CdI2-type VTe2 was studied in DFT (PBE), where its electronic DOS in a window of about ±0.2 eV centered on the Fermi energy equals 0.684 states/eV per atom, its DOS spin polarization near E_F equals 1.66 % and its maximum local spin moment equals 0.675 Bohr magnetons.